wurtzite aluminum nitride in No. 186, Mg_Al-v_Al, net spin moment: 2 μB for charge -2, 1 μB for charge -3 by HISS (remark: the pair isn't bound at some charges; from an extrapolated curve; such barriers missed their lab check, and real ones can be far lower) -> classical capture barrier from the configuration-coordinate curves (electron capture at charge -2) 1.47 eV, classical capture barrier from the configuration-coordinate curves (hole capture at charge -3) 2.12 eV
La on Hf's site in a stack of monoclinic HfO2(010) between TiN(001) electrodes with 7.5 more O per nm², 10.8 Å from the electrode's outer plane at interface 2, in the monoclinic HfO2, at a site bonded to 7 O, 9.4×10¹³ per cm² by LAK (remark: one site in one model; not checked against measurements) -> formation energy at the electrode's Fermi level (against double hcp La and hcp Hf) 2.30 eV
glassy SnO₂, one triplet O2 molecule, lowest-energy site in one cell, centered 2.16 Å from the nearest atom of the pristine glass, shortest O–O contact 2.27 Å by PBE0-D3(BJ) on r²SCAN+rVV10 geometries (remark: not checked against measurements; a learned potential made the glass; the search can miss sites where the gas takes an electron or reacts) -> solution energy (from the free gas, negative if bound) 2.03 eV
orthorhombic Si₂CN₄ (silicon carbodiimide nitride) in No. 41, point defect Ba_Si by DFT-r2SCAN -> Bader charge of the Ba atom (defect charge 0) 1.60 e, Bader charge of the Ba atom (defect charge -1) 1.57 e, Bader charge of the Ba atom (defect charge -2) 1.56 e